Within r2SCAN, X1-La2SiO5 is found to have a hull distance of 66 meV per atom, a cohesive energy Ec of 6.88 eV/atom and a crystallographic density Dx of 5.43 g cm⁻³.

Nb5Pd4As4 (I4/m) was studied in PBEsol, where its λep equals 0.51, its share of the total EPC constant due to the three lowest-frequency phonon branches equals 17 %, its SC transition temperature (Tc) equals 1.2 K, its anisotropic superconducting transition temperature equals 1.5 K, its Tc^McMillan equals 1.3 K and its Tc^AD equals 1.4 K.

Within PBEsol + spin-orbit coupling, IrSr2 (Fm-3m) is found to have a superconducting pairing gap of 0.019 meV, a London penetration depth λL of 68 nm, a coherence length of 2700 nm, a Sommerfeld constant γ including the electron-phonon factor (1 + λ) of 11 mJ/(K² mol of formula units), an electronic density of states N(EF) for both spin directions of 1.08 per eV per atom and a ħω_p of 3.4 eV.

Within r2SCAN, AlCuSeS (Cc) is found to have a Se a-axis RMS displacement at 298 K of 0.089 Å, a root mean square displacement (RMSD) of Se along the crystallographic b axis at 298 K of 0.091 Å, a √⟨u_c²⟩ of Se at 298 K of 0.095 Å, a S a-axis RMS displacement at 298 K of 0.090 Å, a root mean square displacement (RMSD) of S along the crystallographic b axis at 298 K of 0.092 Å and a √⟨u_c²⟩ of S at 298 K of 0.087 Å.

Within r2SCAN, K2Cd2O3 (P21/c) is found to have a formation energy of -1.29 eV/atom.

MnCuRbTe2 (I-4m2) (temp. 300 K) was studied in r2SCAN+rVV10, where its median MFP of heat-carrying phonons equals 14 nm, its median speed of heat-carrying phonons equals 1.5 km/s and its κ-weighted median phonon relaxation time equals 8.6 ps.

Bi2BaO6 (Fddd) was studied in r2SCAN, where its electron Fröhlich coupling constant equals 2.02, its conduction-band polaron binding energy equals 93 meV, its polaronic electron mass equals 0.69 m_0, its hole Fröhlich coupling constant equals 4.75, its hole polaron stabilization energy equals 230 meV and its effective LO phonon energy ħω_LO equals 45 meV.

tetragonal spinel NbZnLiO4 (P4_322) was studied in r2SCAN, where its largest longitudinal component of the piezoelectric stress tensor in any direction equals 0.00 C m⁻², its effective d33 along the optimum direction equals 0.0 pC/N, its highest shear-mode piezoelectric charge coefficient equals 1.6 pC/N, its magnitude of the hydrostatic piezoelectric strain constant equals 0.0 pC/N, its maximum g33 over all directions equals 0.0 mV m/N and its highest thickness coupling coefficient k_t² equals 0.0 %.

Within r2SCAN + spin-orbit coupling, holes in C8H4K2O4 (P2_1/c) (remark: The holes are so heavy that they may hop rather than move in bands, which the calculation assumes) is found to have a Seebeck coefficient α for a doping density of 1e+18/cm³ at 300 K of 734 uV/K, a Seebeck coefficient α for a doping density of 1e+19/cm³ at 300 K of 536 uV/K, a Seebeck coefficient α for a doping density of 1e+20/cm³ at 300 K of 337 uV/K and a Seebeck coefficient α for a doping density of 1e+21/cm³ at 300 K of 138 uV/K.

LiNdTiO4 (P4/nmm) was studied in r2SCAN, where its Li root mean square displacement (1D RMSD) at 0 K equals 0.084 Å, its Nd root mean square displacement (1D RMSD) at 0 K equals 0.032 Å, its Ti root mean square displacement (1D RMSD) at 0 K equals 0.037 Å and its O root mean square displacement (1D RMSD) at 0 K equals 0.058 Å.

Electrons in ZrGe2O6 (C2/c) was studied in HSE06 + spin-orbit coupling, where its maximum power factor per unit relaxation time (PF/τ) for Seebeck magnitudes ≥ 100 μV/K at 300 K equals 6.4 ×10¹⁰ W/(m K² s).

Electrons in AgNa3S2 (Ibam) was studied in r2SCAN + spin-orbit coupling, where its Seebeck coefficient α for a doping density of 1e+18/cm³ at 900 K equals -527 uV/K, its Seebeck coefficient α for a doping density of 1e+19/cm³ at 900 K equals -330 uV/K and its Seebeck coefficient α for a doping density of 1e+20/cm³ at 900 K equals -151 uV/K.

Within r2SCAN, Zr2Gd2O7 pyrochlore is found to have a Gd root mean square displacement (1D RMSD) at 0 K of 0.037 Å, a Zr root mean square displacement (1D RMSD) at 0 K of 0.033 Å and an O root mean square displacement (1D RMSD) at 0 K of 0.058 Å.

Within r2SCAN+U and HSE06, FeYF5 (C2/c) is found to have an optical dielectric constant of 2.14, a vibrational part of the static dielectric constant of 5.19, an index of refraction of 1.46, a double refraction of 0.013, an optical reflectivity at photon energies below Eg of 0.035 and an electronic polarisability of 6.91 Å³ per formula unit.

tellurite (TeO2) (temp. 600 K) was studied in r2SCAN+rVV10, where its frequency ω at which the normalized cumulative κL of 100 nm grains reaches 50% equals 50 cm^-1 and its frequency ω at which the normalized cumulative κL of 100 nm grains reaches 90% equals 325 cm^-1.

Within HSE06 + spin-orbit coupling, electrons in Ca2SrSbN (P4/mmm) is found to have a Seebeck coefficient α for a doping density of 1e+18/cm³ at 600 K of -492 uV/K, a Seebeck coefficient α for a doping density of 1e+19/cm³ at 600 K of -297 uV/K and a Seebeck coefficient α for a doping density of 1e+20/cm³ at 600 K of -127 uV/K.